First-principles data

With G₀W₀@r²SCAN, before the exciton, we obtain for triclinic C$_{14}$H$_{12}$N$_{4}$S$_{2}$F$_{2}$ in P-1 a calculated G₀W₀ quasiparticle gap (excitonic effects neglected) of 5.23 eV. With G₀W₀@r²SCAN, before the exciton, we obtain for cubic rubidium calcium trifluoride (RbCaF$_{3}$) in Pm-3m a calculated G₀W₀ quasiparticle gap (excitonic effects neglected) of 11.03 eV. Calculations on tetragonal hexalithium disilicate (Li$_{6}$Si$_{2}$O$_{7}$) in P-42$_{1}$m with G₀W₀@r²SCAN, before the exciton yield a calculated G₀W₀ quasiparticle gap (excitonic effects neglected) of 8.40 eV. With G₀W₀@r²SCAN, before the exciton, we obtain for spinel zinc indate a calculated G₀W₀ quasiparticle gap (excitonic effects neglected) of 3.30 eV. Calculations on tetragonal yttrium(III) phosphate with G₀W₀@r²SCAN, before the exciton yield a calculated G₀W₀ quasiparticle gap (excitonic effects neglected) of 9.25 eV. Calculations on triclinic Ca$_{3}$K$_{2}$O$_{10}$Si$_{3}$ in P-1 with G₀W₀@r²SCAN, before the exciton yield a calculated G₀W₀ quasiparticle gap (excitonic effects neglected) of 7.14 eV. With G₀W₀@r²SCAN, before the exciton, we obtain for orthorhombic B$_{2}$BaSe$_{6}$ in Cmce a calculated G₀W₀ quasiparticle gap (excitonic effects neglected) of 3.06 eV. With G₀W₀@r²SCAN, before the exciton, we obtain for monoclinic BiLi$_{3}$O$_{4}$ in P2/c a calculated G₀W₀ quasiparticle gap (excitonic effects neglected) of 3.71 eV. Calculations on monoclinic C$_{9}$H$_{11}$O$_{2}$N$_{3}$S in Cc with G₀W₀@r²SCAN, before the exciton yield a calculated G₀W₀ quasiparticle gap (excitonic effects neglected) of 4.44 eV. Calculations on orthorhombic Li$_{4}$Se$_{4}$Sn in Pnma with G₀W₀@r²SCAN, before the exciton yield a calculated G₀W₀ quasiparticle gap (excitonic effects neglected) of 3.33 eV. With G₀W₀@r²SCAN, before the exciton, we obtain for orthorhombic rubidium germanium tribromide (RbGeBr$_{3}$) in Pna2$_{1}$ a calculated G₀W₀ quasiparticle gap (excitonic effects neglected) of 3.48 eV. Calculations on BaIn4Se7 in Pmn21 with G₀W₀@r²SCAN, before the exciton yield a calculated G₀W₀ quasiparticle gap (excitonic effects neglected) of 2.60 eV.